{"compound": "Fe2AlSi", "space_group": "P4/mmm", "method": "PBEsol+DMFT", "largest lasting moment of a d shell in the paramagnet [μB]": 0.210, "largest instantaneous moment of a d shell [μB]": 1.595, "mass enhancement of the quasiparticles": 1.373}